{"compound": "V_Al near the interface of coherently strained Al0.5Ga0.5N on GaN(0001)", "system": "3.5 Å into the Al0.5Ga0.5N from interface 2, the N face, (000-1), of GaN against Al0.5Ga0.5N, at a site bonded to 4 N", "method": "HSE06", "remark": "one site in one model; this method missed its lab check", "ε_vert(0→-1) − E_VBM(GaN) [eV]": 1.90, "energy gained by relaxing the defect in charge state -1 from the geometry of charge state 0 [eV]": 0.65, "ε_vert(-1→0) − E_VBM(GaN) [eV]": 0.69, "energy gained by relaxing the defect in charge state 0 from the geometry of charge state -1 [eV]": 0.56, "configuration coordinate displacement ΔQ for the 0/-1 transition [amu^½ Å]": 2.0}
{"compound": "V_Ga near the SiO2/GaN(1-100) interface", "system": "4.3 Å into the GaN from interface 2, at a site bonded to 4 N", "method": "HSE06", "remark": "one site in one model; this method missed its lab check", "ε_vert(-1→-2) − E_VBM(GaN) [eV]": 2.53, "energy gained by relaxing the defect in charge state -2 from the geometry of charge state -1 [eV]": 0.66, "ε_vert(-2→-1) − E_VBM(GaN) [eV]": 1.30, "energy gained by relaxing the defect in charge state -1 from the geometry of charge state -2 [eV]": 0.57, "configuration coordinate displacement ΔQ for the -1/-2 transition [amu^½ Å]": 1.9}
{"compound": "interstitial hydrogen close to the interface between HfO2 and GaN(0001)", "system": "1.2 Å into the GaN from interface 1, the Ga face, (0001), of GaN against HfO2, bonded to 1 N at charge +1, bonded to 1 Ga + 1 Hf at charge -1", "method": "HSE06", "remark": "one site in one model; a metastable level; includes a wider rearrangement of the stack; the H stays a proton, with its electrons on the stack's own atoms; its depth differs with its charge; this method missed its lab check; includes rebonding", "ε_vert(0→-1) − E_VBM(GaN) [eV]": 4.07, "energy gained by relaxing the defect in charge state -1 from the geometry of charge state 0 [eV]": 2.83, "configuration coordinate displacement ΔQ for the 0/-1 transition [amu^½ Å]": 19.6}